{"formula": "Pd2TeSe6", "sg": "P-31m", "xc": "PBEsol", "remark": "doubtful", "density of states N(E) averaged over approximately EF ± 0.2 eV [states/eV per atom]": 0.425}